DFT results

formula, space group, system, method, result
(0 1 0) monoclinic intermetallic Zr2IrZn surface, "P21/m, No. 11", slab thickness = 4.3 Å, optB88-vdW, calculated electronic band gap 0.00 eV
orthorhombic Ca6As3O2, "Fmmm, No. 69", "substitutional P impurity at the As site (8-fold site), sublattice concentration 1/9", DFT-r2SCAN, "unit-cell parameter a 6.469 Å; unit-cell parameter b 6.470 Å; c 23.40 Å; doped-site bond distance d_avg, averaged over the 8 nearest neighbours 2.967 Å; relative variation of the volume per atom -0.570 %"